DFT results

Cu₈O₁₁ (Fdd2) by r2SCAN => formation energy -0.63 eV per atom
CaMg₃Nb₅ (P2₁/m) by r2SCAN => magnetic moment 0.00 μB per atom
NaCaCuCl₄ (Pnma) by r2SCAN => calculated least direct gap 3.11 eV
Au₂Sn₂O₃ (P4/nmm) by r2SCAN+rVV10 => formation energy -1.02 eV per atom
CaGa₂WTe₆ (P3̄1m) by r2SCAN => formation energy -0.37 eV per atom
NiSn₂O₅ (Pm) by r2SCAN+U+rVV10 => formation energy -1.70 eV per atom
Fe₂W₂O₉ (C2/c) by r2SCAN+U => gain of a spin spiral over the lowest collinear order 0.0 meV per magnetic atom, angle from collinear of the spiral's nearest spins that turn 0.00 °, twist of the spin spiral 0 ° per nm
Hg₃P₂I₂ (R3̄m) by HSE06 => calculated band gap 1.89 eV
MgRu₂O₈ (P1) by r2SCAN+rVV10 => density 3.29 g/cm³, energy above competing phases 245 meV/atom, cohesive energy 4.51 eV/atom
Pt₃AlO₂ (R3̄m) by r2SCAN (remark: the magnetic order is undecided) => magnetic moment 0.18 μB per atom
Fe2AlB2 (Cmmm), (041) surface by PBEsol => work function 4.97 eV
Mg₃Mo (P4/nmm) by r2SCAN => formation energy 0.03 eV per atom
CoNb₈N₉ (P6̄m2) by PBEsol => density 7.77 g/cm³, states at Fermi level 0.16 per eV per atom
Y₇B (Cmcm) by r2SCAN => volume 29.8 Å³ per atom
K₃(ClO₄)₂Cl (P3m1), no spin by r2SCAN => formation energy -0.90 eV per atom
TiCF₇ (P2₁) by r2SCAN+U+rVV10 => formation energy -2.80 eV per atom